| formula | case | functional | remark | result |
|---|---|---|---|---|
| 4H-SiC | O interstitial complexed with a Ti-on-Si substitution, 4H polytype, charge 0, Cs symmetry, local vibrational mode: the highest of 2, an asymmetric C-O-Si stretch | RPBE at r²SCAN's lattice | the structure may be metastable in r2SCAN | ω_harm 1202 cm⁻¹ |
| wurtzite ZnO | Re-on-Zn substitution | r2SCAN | the spin is unsure | no. of unpaired e⁻ (charge +4) 1; no. of unpaired e⁻ (charge +3) 2; no. of unpaired e⁻ (charge +2) 1; on-site magnetic moment of Re in the +4 charge state, integrated over the PAW sphere 0.77 μ_B; on-site magnetic moment of Re in the +3 charge state, integrated over the PAW sphere 1.59 μ_B |
| bare (100)-oriented silicon surface with asymmetric dimers in a primitive (2×2) pattern | I atom (bonded to Hf; one of 2 alike) of intact adsorbed HfI4, 0.85 nm⁻² coverage | r²SCAN ΔSCF on r²SCAN+rVV10 geometries | its lab check passed, but had no case like this | EB(I 3d5/2) (adsorbate-free surface E_vac = 0, calibrated to one experimental line) 624.01 eV |
| perovskite-type CaTiO3 | (001)-oriented film under +1% epitaxial strain, P21 symmetry, pseudocubic axes a ≤ b, monodomain at 0 K and fixed strain | LDA | the same calculation in r2SCAN+rVV10 missed its lab check; a very soft mode makes the permittivity uncertain normal to the film; functionals disagree on how polar it is; the cell is polar, so this may be a frozen ferroelectric's response; its symmetry isn't settled; r2SCAN+rVV10 overestimates undoped CaTiO3's permittivity | lower bound on the mean static permittivity 1200; lower bound on the static permittivity normal to the film 130; εs along a 1770; lower bound on the static permittivity along b 2500; lower bound on the static permittivity along c 130 |